DFT results

formula; symmetry; system; method; remark; isotropic ²⁹Si hyperfine coupling a [MHz]; axial ²⁹Si hyperfine coupling b (A∥ = a + 2b) [MHz]
α-quartz SiO2; P3221; interstitial O, charge -1, spin 1/2, about C1 symmetry, nucleus: Si with 5 O at 1.65 to 1.82 Å, 1.82 Å from the atom with the most spin; HSE06; the isotropic part lacks core polarization; 54.3; -2.04
4H-SiC; P63mc; F on C's site next to interstitial F, 4H polytype, charge +1, spin 1/2, on the quasi-cubic site of C, about C1 symmetry, nucleus: Si with 1 F at 1.76 Å and 3 C at 1.83 to 1.85 Å, 3.64 Å from the atom with the most spin; DD-PBE0 on HSE06 geometries; "probably depends on the cell's size; the isotropic part lacks core polarization"; -23.7; -12.6
diamond cubic Si; #227; defect pair of a substitutional Zn impurity and the F interstitial (Zn_Si–Fᵢ), charge +1, spin 1, about Cs symmetry, nucleus: Si with 4 Si at 2.34 to 2.36 Å, 3.68 Å from the atom with the most spin; DD-PBE0 on HSE06 geometries; "the ground state is unsure; not fully relaxed; sensitive to the k-mesh; the isotropic part lacks core polarization"; -6.76; -2.74
beta-Si₃N₄; -; defect pair of Ge at the Si position and the H interstitial (Ge_Si–Hᵢ), charge 0, spin 1/2, about Cs symmetry, nucleus: Si with 4 N at 1.71 to 1.74 Å, 2.91 Å from the atom with the most spin, mean of 2 alike; DD-PBE0 on HSE06 geometries; "this charge is never the stable one; the isotropic part lacks core polarization"; 4.80; -0.47
sinoite (Si₂N₂O); -; Fe at the Si position (FeSi), charge 0, spin 2, about C1 symmetry, nucleus: Si with 1 O at 1.62 Å and 3 N at 1.70 to 1.73 Å, 3.11 Å from the atom with the most spin; HSE06; the isotropic part lacks core polarization; -4.66; -0.72